Crystal & System & Functional & Remark & ETS − EIS, with the reactants adsorbed separately as the initial state [eV] \\
\hline
reaction MoH2Cp2* + O* → MoH2(Cp)* + cyclo[CH(O)CHCHCHCH]* on Mo(321) & - & rev-vdW-DF2 & this method missed its lab check; only an estimate, as no saddle converged & 2.37 \\
reaction of adsorbed EtCp with adsorbed O to form cyclo[C(CH2CH3)CCHCHCH]* and OH* on the Ru(10-15) surface & - & r2SCAN+rVV10//rev-vdW-DF2 & the same calculation in rev-vdW-DF2 missed its lab check & 1.61 \\
reaction Ir(cod)(Cp)* + H* → Ir(cod)* + CpH* on Ir(211) & cod: 1,5-cyclooctadiene & optB88-vdW//rev-vdW-DF2 & the same calculation in rev-vdW-DF2 missed its lab check; the path may rise further; only an estimate, as no saddle converged & 1.12 \\